{"formula": "low-density amorphous InGaZnO4 (5.53 g/cm³)", "case": "Zn atom (bonded to 4 O at 1.92 to 2.19 Å), defect-free quenched configuration #8", "xc": "LAK on r2SCAN geometries", "remark": "such values missed their lab check; a learned potential made the glass", "⁶⁷Zn NQCC (C_Q) [MHz]": 46.2}